First-principles data

## bare Mo(110) versus amorphous Si3N4 with 4.3 F and 4.3 NH per nm², initial uptake of MoCl5 with no inhibitor, precursor gas at 10 Pa
transition-state theory on rev-vdW-DF2//r²SCAN+rVV10 (no better than guessing on published processes) results
remark: this method missed its lab check on sticking probabilities; first steps on ideal surfaces, not a film's selectivity; one patch of a glass that a learned potential made; the limits are for a further step that takes 1 s or no time; the slab has a lower form; this approach missed its lab check on selectivity; uptake on Mo(110) may be too high
lower limit of log10 of the uptake rate on Mo(110) over that on fluorinated Si3N4 (250 °C): 1.5
lower limit of log10 of the uptake rate on Mo(110) over that on fluorinated Si3N4 (400 °C): 2.2
lower limit of log10 of the uptake rate on Mo(110) over that on fluorinated Si3N4 (550 °C): 2.5
upper limit of log10 of the uptake rate on Mo(110) over that on fluorinated Si3N4 (250 °C): 4.8
upper limit of log10 of the uptake rate on Mo(110) over that on fluorinated Si3N4 (400 °C): 4.7
upper limit of log10 of the uptake rate on Mo(110) over that on fluorinated Si3N4 (550 °C): 4.6